Task: estimate the RPBE//r2SCAN+rVV10 result for the reaction O-SiH2I* + H2O + H2O → O-SiH2(OH)* + HI + H2O (co-reactant's ligand exchange; following O-H* + SiH2I2 → O-SiH2I* + HI; the grafted Si is bonded to one O of the surface) on hydroxylated (101) surface of α-cristobalite SiO2, 4.9 OH nm⁻², all single silanols (1.63 nm² surface cell) (remark: not checked against measurements).
Answer: co-adsorption energy of both molecules before reaction, negative if bound -0.66 eV, overall reaction energy, from separated reactants to separated products -0.09 eV, ΔE_rxn from the separated reactants to the separated products, at the most favourable site found -0.34 eV, product-complex energy relative to the separated reactants (products adsorbed, not yet desorbed) -0.49 eV and energy change on desorption of both gaseous reaction products 0.39 eV

Task: estimate the HSE06-D3(BJ)//r2SCAN+rVV10 with a CCSD(T) cluster correction result for the etch step (*Si)3Si(OH) + H2O(g) + H2O(g) → (*Si)2Si(OH)2 + *SiH + H2O(g) (H2O breaking the Si-Si back bond, with a second H2O as the proton's relay) on H-Si(111) surface with each top Si atom singly terminated (1.15 nm² surface cell) (remark: not checked against measurements).
Answer: co-adsorption energy of the two reactant molecules (negative if bound) -0.77 eV, energy of the separated products relative to the separated reactants 0.00 eV, adsorbed product complex energy with respect to the isolated reactants -0.24 eV and desorption energy of the gas-phase product 0.25 eV